Simulation summary

[r2SCAN meta-GGA] amorphous InGaZnO4 (cooled at 270 K/ps), Zn atom (bonded to 3 O and 1 H; to 4 O without the defect; 1.76 Å from the defect) at an O vacancy holding one H (charge -1; as H on metal; the missing O was bonded to 1 In, 1 Ga and 2 Zn; nearest metals Zn at 1.8 Å, In at 2.0 Å, Ga at 2.2 Å, Zn at 2.3 Å and In at 3.4 Å) (remark: such values missed their lab check; a learned potential made the glass; it may ionize in a larger cell; metals trap two of the electrons, and in HSE06 such forms are almost never as stable as charge +1; includes a lasting rearrangement of the glass): ⁶⁷Zn quadrupole coupling C_Q (eQV_zz/h) = 18.7 MHz, asymmetry η_Q of the quadrupole coupling tensor = 0.39
[HSE06 on r²SCAN geometries] amorphous mixed oxide of indium, gallium and zinc in the atomic proportions 1:1:4, Zn atom (bonded to 4 O; 3.85 Å from the defect) at an O vacancy holding one H (charge +1; as H on metal; the missing O was bonded to 2 Ga and 1 Zn; nearest metals Zn at 1.9 Å, Ga at 1.9 Å, Ga at 1.9 Å, Ga at 3.2 Å and Ga at 3.4 Å) (remark: such values missed their lab check; a learned potential made the glass): ⁶⁷Zn quadrupole coupling C_Q (eQV_zz/h) = 17.8 MHz
[LAK on r²SCAN geometries] amorphous mixed oxide of indium, gallium and zinc in the atomic proportions 5:1:6, Zn atom (bonded to 4 O; 3.75 Å from the defect) at an O vacancy holding one H (charge +1; as H on metal; the missing O was bonded to 1 In, 1 Ga and 2 Zn; nearest metals Zn at 1.9 Å, In at 2.0 Å, Ga at 2.9 Å, Zn at 3.5 Å and Zn at 3.6 Å) (remark: such values missed their lab check; a learned potential made the glass; includes a lasting rearrangement of the glass): ⁶⁷Zn quadrupole coupling C_Q (eQV_zz/h) = 18.9 MHz
[r2SCAN meta-GGA] amorphous Ga-Zn-O with Ga:Zn = 1:2, Zn atom (bonded to 4 O; to 5 O without the defect; 3.80 Å from the defect) at an O vacancy (charge +2; the missing O was bonded to 2 Ga and 2 Zn; nearest metals Zn at 1.6 Å, Zn at 2.1 Å, Ga at 2.4 Å, Ga at 2.9 Å and Zn at 3.1 Å) (remark: such values missed their lab check; a learned potential made the glass; includes a lasting rearrangement of the glass): ⁶⁷Zn quadrupole coupling C_Q (eQV_zz/h) = -23.2 MHz, asymmetry η_Q of the quadrupole coupling tensor = 0.29
[HSE06 on r²SCAN geometries] amorphous In-Zn-O with In:Zn = 1:5, Zn atom (bonded to 4 O; 2.94 Å from the defect) at an O vacancy (charge +2; the missing O was bonded to 4 Zn; nearest metals Zn at 1.9 Å, Zn at 2.0 Å, Zn at 2.1 Å, Zn at 2.5 Å and Zn at 2.9 Å) (remark: such values missed their lab check; a learned potential made the glass): ⁶⁷Zn quadrupole coupling C_Q (eQV_zz/h) = 17.7 MHz
[r2SCAN meta-GGA] amorphous mixed oxide of indium, gallium and zinc in the atomic proportions 1:1:2, Zn atom (neighbours O at 1.85, 1.90 and 1.92 Å; nearest metal Zn at 2.72 Å; 1.73 Å from the defect) at an O vacancy (charge +2; the missing O was bonded to 2 In and 2 Zn; nearest metals Zn at 1.7 Å, In at 2.6 Å, Ga at 3.0 Å, Zn at 3.1 Å and Zn at 3.2 Å) (remark: such values missed their lab check; a learned potential made the glass; includes a lasting rearrangement of the glass): ⁶⁷Zn quadrupole coupling C_Q (eQV_zz/h) = 58.0 MHz, asymmetry η_Q of the quadrupole coupling tensor = 0.24
[LAK on r²SCAN geometries] amorphous In-Zn-O with In:Zn = 1:3, Zn atom (bonded to 3 O; 3.03 Å from the defect) at interstitial H (charge +1; as a hydroxyl; nearest metals Zn at 2.3 Å, In at 2.5 Å, Zn at 2.7 Å, Zn at 2.7 Å and Zn at 2.8 Å) (remark: such values missed their lab check; a learned potential made the glass; includes a lasting rearrangement of the glass): ⁶⁷Zn quadrupole coupling C_Q (eQV_zz/h) = 51.7 MHz
[LAK on r²SCAN geometries] amorphous Ga-Zn-O with Ga:Zn = 1:5, Zn atom (bonded to 4 O; 3.20 Å from the defect) at an O vacancy (charge +2; the missing O was bonded to 1 Ga and 2 Zn; nearest metals Zn at 2.0 Å, Ga at 2.0 Å, Zn at 2.5 Å, Zn at 3.2 Å and Ga at 3.2 Å) (remark: such values missed their lab check; a learned potential made the glass): ⁶⁷Zn quadrupole coupling C_Q (eQV_zz/h) = 26.0 MHz
[HSE06 on r²SCAN geometries] amorphous In-Zn-O with In:Zn = 1:2, Zn atom (bonded to 4 O at 1.95 to 2.03 Å), defect-free quenched configuration #2 (remark: such values missed their lab check; a learned potential made the glass): ⁶⁷Zn quadrupole coupling C_Q (eQV_zz/h) = 18.3 MHz
[r2SCAN meta-GGA] amorphous mixed oxide of indium, gallium and zinc in the atomic proportions 1:3:2, Zn atom (bonded to 4 O at 1.91 to 2.01 Å), defect-free quenched configuration #1 (remark: such values missed their lab check; a learned potential made the glass): ⁶⁷Zn quadrupole coupling C_Q (eQV_zz/h) = 22.2 MHz, asymmetry η_Q of the quadrupole coupling tensor = 0.52
[r2SCAN meta-GGA] amorphous In-Ga-Zn oxide (In:Ga:Zn = 2:1:2), Zn atom (bonded to 4 O at 1.92 to 2.05 Å), defect-free, quenched sample 4 (remark: such values missed their lab check; a learned potential made the glass): ⁶⁷Zn quadrupole coupling C_Q (eQV_zz/h) = -14.1 MHz, asymmetry η_Q of the quadrupole coupling tensor = 0.68
[r2SCAN meta-GGA] amorphous In-Zn oxide (In:Zn = 2:1), Zn atom (bonded to 4 O; 3.75 Å from the defect) at an O vacancy holding one H (charge -1; as H on metal; the missing O was bonded to 3 In; nearest metals In at 2.0 Å, In at 2.0 Å, In at 2.2 Å, In at 3.3 Å and In at 3.8 Å) (remark: such values missed their lab check; a learned potential made the glass; the structure isn't a minimum in HSE06; it may ionize in a larger cell; metals trap two of the electrons, and in HSE06 such forms are almost never as stable as charge +1; includes a lasting rearrangement of the glass; the sign means little, as η is near 1): ⁶⁷Zn quadrupole coupling C_Q (eQV_zz/h) = 17.6 MHz, asymmetry η_Q of the quadrupole coupling tensor = 0.93